Computed values

With OFR2, we obtain for AgBrCl [#10] an electronic DOS in a window of about ±0.4 eV centered on the Fermi energy of 0.679 states/eV per atom.